Calculated properties

formula, space group, system, theory, result
B2FeMn, I4_1md, -, GGA-PBEsol, density 6.92 g/cm^3; decomposition energy (negative if stable) 7 meV/atom; density of states at the Fermi level 0.49 per eV per atom
Nb2Te5, P2_1/m, -, r²SCAN+rVV10, density 7.04 g/cm^3; decomposition energy (negative if stable) 10 meV/atom; E_coh per atom 4.20 eV per atom; density of states at the Fermi level 0.16 per eV per atom
Al31C6, R-3, no spin, r²SCAN, density 2.84 g/cm^3; E_coh per atom 4.28 eV per atom; density of states at the Fermi level 0.245 per eV per atom
Cd6Ge6LiNa11S24, P1, -, r²SCAN+rVV10, density 3.02 g/cm^3; decomposition energy (negative if stable) 26 meV/atom; E_coh per atom 3.42 eV per atom
Tl4O(CO3), P21/m, -, r²SCAN, density 8.16 g/cm^3; E_coh per atom 4.05 eV per atom
N5Zr4, C2/m, -, r²SCAN, density 6.07 g/cm^3; E_coh per atom 7.03 eV per atom; density of states at the Fermi level 0.221 per eV per atom
Ga2O2Zn, P2_1/m, -, r²SCAN+rVV10, density 6.19 g/cm^3; decomposition energy (negative if stable) 86 meV/atom; E_coh per atom 4.05 eV per atom; density of states at the Fermi level 0.11 per eV per atom
HO10V4, Aem2, -, r²SCAN+U, density 3.28 g/cm^3; decomposition energy (negative if stable) 38 meV/atom
O2Pb3, P4/nmm, -, r²SCAN+rVV10, density 9.28 g/cm^3; decomposition energy (negative if stable) 83 meV/atom; E_coh per atom 3.94 eV per atom; density of states at the Fermi level 0.22 per eV per atom
Ba3O9Sm4, R3, -, r²SCANh, density 6.63 g/cm^3
Nb2O7Ru, C2/c, -, r²SCAN+rVV10, density 5.79 g/cm^3; decomposition energy (negative if stable) 42 meV/atom; E_coh per atom 6.40 eV per atom
CMn2Ti4, Fd-3m, -, r²SCAN, density 5.31 g/cm^3; decomposition energy (negative if stable) 48 meV/atom; E_coh per atom 5.03 eV per atom; density of states at the Fermi level 0.72 per eV per atom
Ga2Mg2N5P, Pc, -, r²SCAN+rVV10, density 4.35 g/cm^3; decomposition energy (negative if stable) 9 meV/atom; E_coh per atom 4.70 eV per atom
FePdSb4, P2_1/c, -, r²SCAN+rVV10, density 8.02 g/cm^3; decomposition energy (negative if stable) 96 meV/atom; E_coh per atom 3.52 eV per atom; density of states at the Fermi level 0.34 per eV per atom
F8SeTi, P-1, -, r²SCAN+rVV10, density 3.27 g/cm^3; decomposition energy (negative if stable) 7 meV/atom; E_coh per atom 4.21 eV per atom
In3S4Sb, Pnma, -, r²SCAN, density 4.92 g/cm^3; decomposition energy (negative if stable) 26 meV/atom; E_coh per atom 3.34 eV per atom
La5N6Ni2Sr, P4mm, -, r²SCAN, density 6.59 g/cm^3; decomposition energy (negative if stable) 21 meV/atom; E_coh per atom 5.47 eV per atom; density of states at the Fermi level 0.37 per eV per atom
IrO6Pt2, Pnnm, -, r²SCAN, density 11.68 g/cm^3; E_coh per atom 4.66 eV per atom; density of states at the Fermi level 0.135 per eV per atom
AlFe6Ni2, R-3, -, r²SCAN, density 7.60 g/cm^3; decomposition energy (negative if stable) 94 meV/atom; E_coh per atom 4.64 eV per atom; density of states at the Fermi level 0.77 per eV per atom
Cd4Ge3Mg2, Immm, -, r²SCAN+rVV10, density 5.96 g/cm^3; decomposition energy (negative if stable) 67 meV/atom; E_coh per atom 2.40 eV per atom; density of states at the Fermi level 0.14 per eV per atom
Ca2RhSi, Pmc21, -, r²SCAN, density 3.82 g/cm^3; decomposition energy (negative if stable) 21 meV/atom; E_coh per atom 4.25 eV per atom; density of states at the Fermi level 0.35 per eV per atom
ScAlTiO5, Pbca, -, r²SCAN, density 3.68 g/cm^3; decomposition energy (negative if stable) 26 meV/atom; E_coh per atom 6.78 eV per atom
Au2Ga2SiO4, P21/c, -, r²SCAN, density 7.86 g/cm^3; decomposition energy (negative if stable) 67 meV/atom; E_coh per atom 4.92 eV per atom; density of states at the Fermi level 0.10 per eV per atom
Mn3FeRuW3O16, C2, -, r²SCAN+U, density 6.98 g/cm^3; decomposition energy (negative if stable) 24 meV/atom